Simulation summary

Within ωB97X-D3(BJ), gaseous GeH2(NH2)2 is found to have a dipole moment of 0.62 D.
gaseous Cr(C10H10)(CO)3 (C10H10 has SMILES CC1=Cc2ccccc2C1) (from the crystal with space group P212121, 4 formula units per primitive cell) was studied in rev-vdW-DF2, where its dipole moment equals 6.64 D, its harmonic frequency of the softest vibrational mode equals 24 cm⁻¹ and its average Cr–C bond length equals 2.090 Å.
gaseous C3H9BF3P (SMILES C[P+](C)(C)[B-](F)(F)F) (from the crystal with space group P21/m, 2 formula units per primitive cell) was studied in rev-vdW-DF2, where its dipole moment equals 7.15 D, its harmonic frequency of the softest vibrational mode equals 33 cm⁻¹, its average B–F bond length equals 1.395 Å and its average B–P bond length equals 2.054 Å.
gaseous Hf(PH2)I3 was studied in ωB97X-D3(BJ), where its dipole moment equals 0.40 D.
gaseous SbCl2(NHtBu) (name: (tert-butylamido)dichloroantimony) was studied in ωB97M-V without VV10//ωB97X-D3(BJ), where its dipole moment equals 3.49 D.
gaseous MoCp2I2 was studied in ωB97X-D3(BJ), where its dipole moment equals 8.01 D.
gaseous Rh(cyclo[CH2CHCHCHCHCH])(MeCp) was studied in ωB97X-D3(BJ), where its dipole moment equals 0.51 D.
gaseous Nb(SiF2CH3)(CH3)2Cl2 was studied in ωB97X-D3(BJ), where its dipole moment equals 1.94 D.
Within ωB97X-D3(BJ), gaseous Ir(C2H5)(hfac)I(CO) (hfac: hexafluoroacetylacetonate) is found to have a dipole moment of 2.83 D.
Within rev-vdW-DF2, gaseous CuC8F12H6O5P, the monomer of Cu4(C6H6F9O3P)4(O2CCF3)4 (C6H6F9O3P has SMILES FC(F)(F)COP(OCC(F)(F)F)OCC(F)(F)F) (from the crystal with space group C2/c, 2 formula units per primitive cell, an ordered model of a disordered crystal) is found to have a dipole moment of 6.68 D.
gaseous C6H12BNO3 (SMILES C1C[N+]23CCO[B-]2(O1)OCC3) (from the crystal with space group Pca21, 4 formula units per primitive cell) was studied in rev-vdW-DF2, where its dipole moment equals 6.27 D, its harmonic frequency of the softest vibrational mode equals 136 cm⁻¹, its average B–O bond length equals 1.436 Å and its average B–N bond length equals 1.789 Å.
gaseous Mo(CH2CHCH2)4 was studied in ωB97X-D3(BJ), where its dipole moment equals 0.01 D.
gaseous Sb(SMe)3 (name: tris(methanethiolato)antimony) was studied in ωB97M-V without VV10//ωB97X-D3(BJ), where its dipole moment equals 1.03 D.
Within ωB97X-D3(BJ), gaseous WO(CH3CH(CH3)O)Cl3 is found to have a dipole moment of 4.66 D.
Within ωB97X-D3(BJ), gaseous WO(CH3CH2O)Cl3 is found to have a dipole moment of 4.30 D.
Within rev-vdW-DF2, gaseous Al(C4H11N)(StBu)3 (C4H11N has SMILES CCN(C)C) (from the crystal with space group Pbca, 8 formula units per primitive cell) is found to have a dipole moment of 3.26 D, an average Al–S bond length of 2.249 Å and an average Al–N bond length of 2.079 Å.
gaseous Y(C9H15O2)3(bipy) (C9H15O2 has SMILES CC(C)C(=O)C=C([O-])C(C)C) (from the crystal with space group P-1, 4 formula units per primitive cell, hypothetical packing copied from the Er analogue) was studied in rev-vdW-DF2, where its dipole moment equals 6.07 D, its average Y–O bond length equals 2.309 Å and its average Y–N bond length equals 2.569 Å.
gaseous RuH(SiH3O)F4 was studied in ωB97X-D3(BJ) (remark: spin-contaminated; a species has a lower, rearranged form), where its dipole moment equals 3.51 D.